DFT results

1. Rb2ReF6 (space group P-3m1): r2SCAN shifted to the HSE06 gap onset of direct absorption at 1 per μm 4.21 eV, calculated onset above band gap 0.07 eV, onset of direct absorption at 10 per μm 8.18 eV, direct absorption at 589 nm 0.00 per μm, efficiency of an ideal solar cell 0.5 μm thick by direct absorption 0.0 %
2. C17H15BrO2S (space group P-1): r2SCAN+rVV10 shifted to the HSE06 gap onset of direct absorption at 1 per μm 3.58 eV, calculated onset above band gap 0.03 eV, onset of direct absorption at 10 per μm 3.58 eV, direct absorption at 589 nm 0.00 per μm, efficiency of an ideal solar cell 0.5 μm thick by direct absorption 0.9 %
3. CaGe6Na2O14 (space group C2): r2SCAN shifted to the HSE06 gap onset of direct absorption at 1 per μm 5.12 eV, calculated onset above band gap 0.35 eV, onset of direct absorption at 10 per μm 6.04 eV, direct absorption at 589 nm 0.00 per μm, efficiency of an ideal solar cell 0.5 μm thick by direct absorption 0.0 %
4. AlCl6Tl3 (space group Cmc2_1): r2SCAN+rVV10 shifted to the HSE06 gap onset of direct absorption at 1 per μm 4.61 eV, calculated onset above band gap 0.26 eV, onset of direct absorption at 10 per μm 4.75 eV, direct absorption at 589 nm 0.00 per μm, efficiency of an ideal solar cell 0.5 μm thick by direct absorption 0.0 %
5. Ag3F7Si (space group Cm): r2SCAN shifted to the HSE06 gap onset of direct absorption at 1 per μm 3.71 eV, calculated onset above band gap 0.65 eV, onset of direct absorption at 10 per μm 4.63 eV, direct absorption at 589 nm 0.00 per μm, efficiency of an ideal solar cell 0.5 μm thick by direct absorption 0.6 %
6. ordered Ba0.75Ca0.25S (space group P4/mmm): r2SCAN+rVV10 shifted to the HSE06 gap onset of direct absorption at 1 per μm 3.17 eV, calculated onset above band gap 0.16 eV, onset of direct absorption at 10 per μm 3.75 eV, direct absorption at 589 nm 0.00 per μm, efficiency of an ideal solar cell 0.5 μm thick by direct absorption 3.1 %
7. GeO4Ti (space group Cmmm): r2SCAN shifted to the HSE06 gap onset of direct absorption at 1 per μm 3.60 eV, calculated onset above band gap 0.70 eV, onset of direct absorption at 10 per μm 4.72 eV, direct absorption at 589 nm 0.00 per μm, efficiency of an ideal solar cell 0.5 μm thick by direct absorption 1.2 %
8. BaSiO3 (space group C2/c): r2SCAN shifted to the HSE06 gap onset of direct absorption at 1 per μm 7.01 eV, calculated onset above band gap 0.73 eV, onset of direct absorption at 10 per μm 7.67 eV, direct absorption at 589 nm 0.00 per μm, efficiency of an ideal solar cell 0.5 μm thick by direct absorption 0.0 %
9. Br8Mg3Tl2 (space group C2/m): r2SCAN shifted to the HSE06 gap+SOC onset of direct absorption at 1 per μm 4.20 eV, calculated onset above band gap 0.01 eV, onset of direct absorption at 10 per μm 4.48 eV, direct absorption at 589 nm 0.00 per μm, efficiency of an ideal solar cell 0.5 μm thick by direct absorption 0.0 %
10. Br4RbSTa (space group C2): r2SCAN+rVV10 shifted to the HSE06 gap onset of direct absorption at 1 per μm 3.21 eV, calculated onset above band gap 0.28 eV, onset of direct absorption at 10 per μm 3.75 eV, direct absorption at 589 nm 0.00 per μm, efficiency of an ideal solar cell 0.5 μm thick by direct absorption 2.6 %
11. KCeF4 (space group Pnma): r2SCAN+U shifted to the HSE06 gap onset of direct absorption at 1 per μm 4.79 eV, calculated onset above band gap 0.06 eV, onset of direct absorption at 10 per μm 9.13 eV, direct absorption at 589 nm 0.00 per μm, efficiency of an ideal solar cell 0.5 μm thick by direct absorption 0.0 %
12. La4MnOSe6 (space group P63mc): r2SCAN shifted to the HSE06 gap onset of direct absorption at 1 per μm 2.94 eV, calculated onset above band gap 0.15 eV, onset of direct absorption at 10 per μm 3.54 eV, direct absorption at 589 nm 0.00 per μm, efficiency of an ideal solar cell 0.5 μm thick by direct absorption 5.0 %